Computed values

Calculations on ReVS3Te [P3m1] with PBEsol+DMFT yield a largest long-lived d-shell local moment in the paramagnetic state of 0.753 μ_B, a maximum instantaneous local moment of a d shell of 1.979 μ_B and a quasiparticle mass enhancement of 1.532.

With PBEsol+DMFT, we obtain for orthorhombic FeMnB$_2$ [Amm2] a largest long-lived d-shell local moment in the paramagnetic state of 1.466 μ_B, a maximum instantaneous local moment of a d shell of 2.344 μ_B and a quasiparticle mass enhancement of 3.046.

Calculations on orthorhombic Cu$_5$Ge [Cmmm] (lattice parameters set to Cu$_5$Si values) with r2SCAN meta-GGA yield a N(E) within ~0.2 eV of E$_F$ of 0.289 states/eV per atom.

Calculations on cubic PbRhTiLi [F$\bar{4}$3m] with MS-B86bl yield a calculated energy gap of 1.12 eV.

With r2SCAN meta-GGA, we obtain for ScGa2N3 [Imm2] (remark: without LO-TO splitting) a top zone-centre optical mode of 648 cm-1.

Calculations on Al5N2As2Sb [R3m] with PET-OMAD-S (machine-learned potential) yield a formation energy of -0.32 eV atom⁻¹.

With DFT (PBEsol), we obtain for trigonal Al$_5$ScN$_6$ [P3m1] a hole eff. mass (directional harmonic avg.) of 1.386 m₀, a shear modulus (VRH average) of 87.48 GPa, a Young's modulus (Voigt–Reuss–Hill average) of 227.3 GPa, a single-crystal elastic constant C11 of 337.7 GPa and a single-crystal elastic constant C12 of 125.5 GPa.

With PET-OMat-S (machine-learned potential), we obtain for CdHg3ZnS5 [R3m] a formation energy of -0.34 eV atom⁻¹.